First-principles data

- Fe3Zn (Pm-3m, No. 221): DFT (r2SCAN) maximum local magnetic moment 2.74 Bohr magnetons, μ_0M 1.88 T, absolute value of the spin polarization at E_F 75 %, energetic preference for ferromagnetism over the lowest-lying alternative ordering 133 meV per magnetic atom
- FeInO6Sn2 (R3, No. 146): DFT (r2SCAN) modulus of rigidity (G) 48 GPa, modulus of elasticity 130 GPa
- Na4NiO6Ru (C2, No. 5): r2SCAN+U ΔH_f -1.5 eV atom⁻¹
- B15H2La2Sr (I4/mmm, No. 139): DFT (r2SCAN) bulk modulus B_0 127 GPa
- (10-14)-oriented AcO3Sc surface (R-3c, No. 167): DFT (r2SCAN) surface energy per unit area 1.2 J/m^2
- SSeZn2 (P-4m2, No. 115), temperature: 300: Boltzmann equation in r2SCAN directionally averaged lattice contribution to the thermal conductivity at 300 K (DFT, r2SCAN) 18.2 W m⁻¹ K⁻¹, κ_lat along the lowest-conductivity axis (T = 300 K, BTE, r²SCAN) 16.88 W m⁻¹ K⁻¹, κ_L,max/κ_L,min at 300 K (r2SCAN, BTE) 1.12, r2SCAN BTE mode-averaged phonon linewidth normalized by frequency at 300 K 1.36 %, off-diagonal fraction κ_OD/κ_L at 300 K (BTE, r2SCAN) 0.39 %
- Cs2Se2Te (Cmc21, No. 36): r2SCAN+rVV10 density 4.76 g cm⁻³, energy above the convex hull of competing phases -58 meV atom⁻¹, crystal binding energy relative to isolated atoms 2.93 eV atom⁻¹
- Hf3C2O (P-3m1): DFT (r2SCAN) magnetic moment 0.0 Bohr magnetons per atom
- Al3Ta5 (P-4m2, No. 115): Meep, on r2SCAN ER of the wire-grid polarizer (WGP) at 248 nm 29.9 dB, WGP transmittance at 248 nm 47 %
- Co5Ga8 (I41/a, No. 88), double counting: fixed, bands: r2scan, kelvin: 600: r2SCAN+DMFT at 600 K with a fixed double counting relative resistivity variation (assumed scattering rate 1/τ → 0.1/τ) 84 %
- Cu3Be2Ga (P-3m1): a learned potential, on a structure that the potential relaxed and DFT didn't MLIP-relaxed volume (no DFT relaxation) 10.90 Å^3/atom, energy of formation ΔE_f from a machine-learned interatomic potential at the geometry optimized with that potential rather than DFT -0.049 eV atom⁻¹, machine-learned force field energy above the hull of competing phases (MLFF-optimised geometry, not optimised by DFT) 75 meV atom⁻¹
- (211)-oriented CoFe2Ru surface (Fm-3m, No. 225): DFT (r2SCAN) surface energy per unit area 2.8 J/m^2
- AlF12Mn2Na5 (P21/c, No. 14): r2SCAN+U wavenumber of the softest optical phonon 52 1/cm
- (0001)-oriented InSb2Se4Te2Tl3 surface (P-3m1, No. 164): DFT (r2SCAN) E_vac − E_VBM 3.7 eV
- (601)-oriented Al3MgP5Si surface (C2221, No. 20): r2SCAN+rVV10 surface energy per unit area 1.2 J/m^2
- Ge3LaO13SrY3 (P63, No. 173): DFT (r2SCAN) bulk modulus B_0 128 GPa
- MnTaNbO6 (P21212): r2SCAN+U, with HSE06's ε∞ maximum phonon frequency ω_max at Γ (with NAC) 875 1/cm, birefringence Δn at zero frequency 1.16
- GaK2O10V3 (Pna21, No. 33): r2SCAN+U calculated smallest direct gap 2.53 eV
- AlInP2 (P-4m2, No. 115): r2SCAN+rVV10 cell volume per atom 23 Å^3/atom
- (221)-oriented OsTa3 surface (Pm-3n, No. 223): DFT (r2SCAN) surface energy per unit area 3.2 J/m^2
- AlCo4Fe5 (Amm2, No. 38): DFT (r2SCAN) maximum local magnetic moment 3.01 Bohr magnetons, μ_0M 2.01 T, absolute value of the spin polarization at E_F 18 %, energetic preference for ferromagnetism over the lowest-lying alternative ordering 44 meV per magnetic atom
- KNaO6OsRu (R-3, No. 148): r2SCAN+rVV10 bulk modulus B_0 90 GPa
- ErRu2Zr (Fm-3m, No. 225): r2SCAN+U cell volume per atom 18 Å^3/atom
- Li8NiPd3Si4 (P-43m), (111) surface, no spin: DFT (r2SCAN) surface energy per unit area 0.8 J/m^2
- PdPt2Ta (Pmmn, No. 59): linear response in r2SCAN e-ph coupling parameter λ from the r²SCAN meta-GGA 0.27
- HfO8W3 (P3m1, No. 156): r2SCAN+U magnetic moment 0.0 Bohr magnetons per atom
- MgZnGa (P63mc): r2SCAN with the coupling to phonons r2SCAN Sommerfeld coefficient 3.43 mJ/(mol K²)
- SrTe4Y2 (P2/m, No. 10): r2SCAN+rVV10 cell volume per atom 36 Å^3/atom
- BaGe2Se4Te (I4122, No. 98): r2SCAN+rVV10 magnetic moment 0.0 Bohr magnetons per atom
- Cl2MgP2Si2 (R-3m, No. 166), temperature: 300: HSE06+D3 lattice thermal conductivity along the most conductive direction at 300 K from the Boltzmann transport equation with HSE06 39.01 W m⁻¹ K⁻¹, average isotopically pure lattice thermal conductivity at 300 K (BTE, HSE06) 27.30 W m⁻¹ K⁻¹, fraction of the scattering of heat-carrying phonons arising from four-phonon (4ph) processes in an HSE06 Boltzmann transport calculation at 300 K 9.0 %, cutoff MFP giving half of the total lattice thermal conductivity at 300 K by the BTE with the HSE06 hybrid functional 92.5 nm, κ_ph(300 K) along a from HSE06 Boltzmann transport calculations 39.01 W m⁻¹ K⁻¹, lattice contribution to the thermal conductivity along b at 300 K (Boltzmann transport, HSE06 hybrid functional) 39.01 W m⁻¹ K⁻¹
- LiBeP (P63mc), start: r²SCAN, carriers: both: G0W0 from r2SCAN, with spin-orbit coupling where it matters, at 300 K conduction-band density of states mass from G₀W₀ 2.37 m0, G0W0 hole density-of-states effective mass 0.44 m0
- AsLaSe (Pnma, No. 62), temperature: 600, bands: hse06, carriers: holes, doping: 19: perturbation theory (r2SCAN) electronic dielectric constant supplied to AMSET 11.2